Simulation summary

Task: estimate the r2SCAN result for a neutral Si monovacancy (site 2 of 4) in Ge3 Si2 Sn2 [P1] (supercell size: 42 atoms, reference: pure elements) (remark: doubtful: it includes the strain energy of another functional's geometry).
Answer: E_form 1.7 eV

Q: What does LDA give for AgCu2PS4 [Pmn21]?
A: The computed max. energy gap near EF is 0.933 eV and the computed E_LUMO − E_HOMO is 0.933 eV.

Q: What does HSE06 give for the (110) intermetallic HfIr5Al4 surface [P4/mmm] (4.2 Å thick layer) (remark: doubtful: it includes the strain energy of another functional's geometry)?
A: The surface energy σ is 2.5 J m-2.

Task: estimate the PBEsol result for the (10-10) C1 In2 N1 V4 surface [P-3m1] (12.9 Å thick layer).
Answer: work function φ 3.8 eV

Task: estimate the PET-OMAD-S (machine-learned potential) result for Cu on the Ir site in intermetallic YIrSn [Pnma] (sublattice concentration 1/8).
Answer: energy of substitution 0.7 eV

Q: What does HSE06 give for Au on the Zn site (site 3 of 3) in Ca2PdZn4Si3 (calcium palladium zinc silicide) [P-4m2] (sublattice concentration 1/12)?
A: The DOS within ~0.4 eV of EF is 0.254 states/eV per atom.

Q: What does HSE06 give for the (100) surface of Si7C [I-42m] (5.2 Å film)?
A: The ionization energy is 4.5 eV.

Task: estimate the HSE06 result for Se on the Br site in a sheet of scandium(III) bromide (16.7% Se-doped).
Answer: CBM depth below vacuum 5.6 eV

Q: What does PBEsol give for Al on the Pt site (site 4 of 7) in intermetallic MnCo3Pt7Ni5 [Imm2] (7.14% Al-doped)?
A: The a-axis lattice constant is 3.761 angstrom, the b-axis length is 3.777 angstrom, the c is 28.46 angstrom, the average of the 12 shortest interatomic distances from the doping site is 2.565 angstrom and the relative variation of the volume per atom is -0.809 %.

Task: estimate the PBEsol result for Zr substituting for Hf in MgHfPd2 [Fm-3m] (1 in 8).
Answer: DOS within ~0.4 eV of EF 0.604 states/eV per atom

Q: What does rev-vdW-DF2 give for Hf2Nb2TiC5 [R3m]?
A: The DOS within ~0.4 eV of EF is 0.287 states/eV per atom.

Task: estimate the HSEsol result for the (110) intermetallic Ru2CoNi2Al5 surface [P4mm] (4.2 Å thick layer).
Answer: computed band-gap energy 0.0 eV